ThTa2O4N2 (C2/m)
functional: vdW-DF3-opt2
cell volume per atom: 13.7 Å³ per atom

CrMoO6 (Imm2, no. 44)
functional: r2SCAN+U
cell volume per atom: 15.5 Å³ per atom